Q: What does PBEsol ΔSCF on r2SCAN+rVV10 geometries give for an S atom (bonded to H and C, and to Si of the surface) of intact adsorbed MeSH on bare Si(100) in the p(2×2) buckled-dimer reconstruction (θ = 0.85 nm⁻²) (remark: not checked against measurements; at best metastable, as a reacted form is lower)?
A: The core-level S 2p3/2 binding-energy shift (relative to S bonded to H and C in gaseous MeSH) is -0.23 eV.

Task: estimate the PBEsol ΔSCF on r2SCAN+rVV10 geometries result for an S atom (in C4H9S; bonded to C, and to 3 Mo of the surface) of reacted BuSH (split into C4H9S (on Mo) and H (on Mo)) on (110) surface of molybdenum with a 2×1 superstructure of oxygen in threefold hollows at half-monolayer coverage (θ = 0.89 nm⁻²) (remark: not checked against measurements; other products may be lower).
Answer: core-level S 2p3/2 binding-energy shift (relative to S bonded to H and C in gaseous BuSH, after adding the adsorbate-free surface's work function) -1.50 eV